Calculated properties

## Cl2S2V [P-1]
HSE results
theoretical band-gap energy: 2.57 eV

## Hf8RuTe6 [Pmmn]
r²SCAN results
formation enthalpy: -0.75 eV atom⁻¹

## Ag3Ge4KLa12S28 [P3]
r2SCANh results
theoretical band-gap energy: 2.70 eV

## fergusonite yttrium niobate
HSE06 (on a learned potential's structures, which DFT didn't relax again where its forces were small, with any size correction from that potential's own relaxations, and in HSE06's lattice) results
remark: here with no correction for the supercell's size
HSE06 migration energy for three-dimensional vacancy-mediated O diffusion: 0.85 eV

## Co2Pr3Sn7 [Cmmm]
r²SCAN results
remark: another defect is cheaper
lowest antisite pair formation energy: 1.72 eV

## La2SbSn [Cmcm]
GGA-PBEsol results
compression modulus: 58 GPa

## Ga3N4Y [Cm], (010) surface plane
r²SCAN results
ionization energy: 4.37 eV

## Co3Ti5 [P4/mmm]
r²SCAN results
compression modulus: 143 GPa

## F48Se7W [R-3], (10-17) surface plane
r2SCAN+rVV10 results
specific surface energy: 0.11 J m-2

## Cd5TeSe4 [I-4m2]
r²SCAN results
D_calc: 5.56 g cm⁻³
energy relative to competing phases: 9 meV per atom
cohesive energy per atom: 2.49 eV atom⁻¹

## La4Te3Zn [Cmmm]
r2SCAN+rVV10 results
Wulff shape elongation: 1
flatness of the minimum-surface-energy crystal shape: 1.05
relative area of the most exposed facet family in the Wulff construction: 67 %
average surface energy of the equilibrium crystal shape: 0.667 J m-2
ΔE_f (5 nm particle): -1.229 eV atom⁻¹
sphericity of the Wulff shape: 0.81

## H2InRb [Cmcm], neutral V_In defect
r2SCAN+rVV10 results
change in total supercell magnetisation on introducing a vacancy: 0.00 Bohr magnetons